DFT results

- bare Rh(111), W atom (in Cl2OW; bonded to O and 2 Cl, and to 2 Rh of the surface) of reacted WOCl4 (split into Cl2OW (on Rh) and 2 × Cl (on Rh)), coverage 1.01 per nm²: r2SCAN ΔSCF on r2SCAN+rVV10 geometries (remark: not checked against measurements; other products may be lower; less sure for a transition metal in a compound) W 4f7/2 CLS after adding the surface's pre-adsorption work function (ref. W bonded to O and 4 Cl in WOCl₄ gas) -4.88 eV, initial-state part of the W 4f7/2 shift (relative to W bonded to O and 4 Cl in gaseous WOCl4, after adding the adsorbate-free surface's work function) -1.70 eV, final-state (screening) part of the W 4f7/2 shift (relative to W bonded to O and 4 Cl in gaseous WOCl4, after adding the adsorbate-free surface's work function) -3.18 eV